formula  space group  system  theory  mean distance to the nearest neighbour [Å]  distance between the film's outermost nuclei [Å]  shortest distance between two atoms [Å]
zincblende CuCl  F-43m  (110) surface plane, 5.6 Å slab  DFT (PBEsol)  2.243  4.269  2.222